PET-MAD, harmonic, on a structure that the potential relaxed and DFT didn't run on BeSnBi2 (P3m1) finished: lowest optical phonon at Γ (negative if imaginary) by a learned potential = -15 cm⁻¹, highest phonon at Γ without the LO shift by a learned potential = 651 cm⁻¹, lowest phonon among the waves that double the cell (negative if imaginary) by a learned potential = -15 cm⁻¹, top of the phonon spectrum by a learned potential = 651 cm⁻¹